DFT results

According to vdW-DF-C09, intermetallic Ni2Co3Pd (space group P-6m2, no. 187) (biaxially strained by -1% in the (11-20) plane) has a theoretical Eg of 0.00 eV. According to HSEsol, hexagonal-diamond Ge (space group P63/mmc) has a theoretical smallest direct gap of 0.351 eV. At the DFT-LDA level, AlIn2NSb2 (space group I-4m2, no. 119) shows an average DOS within approximately ±0.2 eV of the Fermi level of 0.276 states/eV per atom. According to r²SCAN, MgZnPtO4 (magnesium zinc platinum oxide) (space group Imma, no. 74) has an effective mass of electrons of 0.47 m₀.